At the rev-vdW-DF2 level, Rh(acac)(CO)2 adsorbed on Rh(111) precovered with 5.1 C2H5 per nm² (1.57 nm² cell, acac: acetylacetonate) shows a shortest bond from adsorbate Rh to surface Rh of 2.69 Å, a shortest bond from adsorbate C to surface Rh of 1.91 Å, a longest C-C bond length within the adsorbate of 1.51 Å, a Rh-O bond length within the adsorbate of 2.07 Å, a longest C-O bond length within the adsorbate of 1.28 Å and a longest Rh-C bond length within the adsorbate of 2.03 Å.